{"compound": "Sc3Au2Cu", "space_group": "#123", "system": "(110) slab, d_slab = 9.4 Å", "method": "BLYP", "remark": "doubtful: it includes the strain energy of another functional's geometry", "surface energy per unit area [J/m²]": 1.04}
{"compound": "SrRhGa", "space_group": "#129", "system": "(101) slab, d_slab = 11.2 Å", "method": "r2SCAN", "surface energy per unit area [J/m²]": 1.06}
{"compound": "Pb5STe4", "space_group": "R-3m", "system": "(11-20) surface, 9.0 Å film", "method": "HSE06", "surface energy per unit area [J/m²]": 0.22}
{"compound": "WIr2In", "space_group": "#123", "system": "(110) slab, d_slab = 8.1 Å", "method": "HSE06", "remark": "doubtful: it includes the strain energy of another functional's geometry", "surface energy per unit area [J/m²]": 2.42}
{"compound": "Cs2GeF2Cl4", "space_group": "#139", "system": "(100) slab, d_slab = 14.0 Å", "method": "r2SCAN+SOC", "remark": "doubtful: it includes the strain energy of another functional's geometry", "surface energy per unit area [J/m²]": 0.11}
{"compound": "Nb2WMo8", "space_group": "#12", "system": "(001) slab, d_slab = 13.6 Å", "method": "PET-MAD-S 1.6 (machine-learned potential)", "surface energy per unit area [J/m²]": 3.09}
{"compound": "YIrGa", "space_group": "#62", "system": "(001) slab, d_slab = 7.7 Å", "method": "HSE06", "remark": "doubtful: it includes the strain energy of another functional's geometry", "surface energy per unit area [J/m²]": 1.57}
{"compound": "LaCuO3", "space_group": "#14", "system": "(001) slab, d_slab = 12.5 Å", "method": "PBEsol", "surface energy per unit area [J/m²]": 0.83}
{"compound": "Sc8RuCu2", "space_group": "#12", "system": "(110) slab, d_slab = 4.5 Å", "method": "r2SCAN", "surface energy per unit area [J/m²]": 1.40}
{"compound": "LaCuS2", "space_group": "Pnma", "system": "(100) surface, 7.2 Å film", "method": "r2SCAN+SOC", "remark": "doubtful: it includes the strain energy of another functional's geometry", "surface energy per unit area [J/m²]": 0.54}
{"compound": "Ti2AgAl3", "space_group": "#65", "system": "(010) slab, d_slab = 6.2 Å", "method": "r2SCAN", "surface energy per unit area [J/m²]": 2.00}
{"compound": "NiAs-type scandium monotelluride", "space_group": "#194", "system": "(11-20) slab, d_slab = 18.2 Å", "method": "MACE-MPA-0 (machine-learned potential)", "surface energy per unit area [J/m²]": 0.67}